compound	method	remark	low-frequency dielectric constant
melt-quenched amorphous SiAlBYOx (Si:Al:B:Y = 63:22:10:5)	DFT-r2SCAN	a learned potential made the glass	4.61
amorphous C50Si22B15N13 at 3.073 g/cm³	DFT-r2SCAN	a learned potential made the glass	11.9